Within harmonic transition-state theory on RPBE//rev-vdW-DF2, Ru(C2H4)(ads) → Ru(ads) + C2H4(ads) on Ru(10-11) (remark: DFT didn't follow the whole path) is found to have a log₁₀ of the forward rate constant k_f (s⁻¹) at 200 °C of 5.1, a log₁₀ of the forward rate constant k_f (s⁻¹) at 300 °C of 6.3, a log₁₀ of the forward rate constant k_f (s⁻¹) at 400 °C of 7.1 and a log10 of the reverse rate coefficient in s⁻¹ per surface site at 300 °C, for unit coverages of the reacting species of 8.8. Within harmonic transition-state theory on r2SCAN+rVV10//rev-vdW-DF2, the reaction Mo(CH2CHCH2)Cp(CO)* → MoCp(CO)* + CH2CHCH2* on Mo(110) (remark: the same calculation in rev-vdW-DF2 missed its lab check on barriers) is found to have a log₁₀ of the forward rate constant k_f (s⁻¹) at 200 °C of 9.9, a log₁₀ of the forward rate constant k_f (s⁻¹) at 300 °C of 10.4 and a log₁₀ of the forward rate constant k_f (s⁻¹) at 400 °C of 10.9.